First-principles data

LAK with a full core hole on r2SCAN geometries run on a-In–Ga–Zn–O with cation ratio In:Ga:Zn = 3:1:1, O atom (neighbours Ga at 1.82 Å (which has 5 O), Zn at 1.95 Å (5 O), In at 2.21 Å (6 O)), quenched structure 7, no defects, broadening of 1 eV, energy axis shifted so the ZnO peak matches experiment (remark: not checked against measurements; a learned potential made the glass) finished: O K-edge absorption cross section at the 1st of 3 peaks = 1.15 Mb, σ_abs at O K-edge peak 2 of 3 = 0.60 Mb, photoabsorption cross-section σ at the 3rd of 3 O K-edge peaks = 0.65 Mb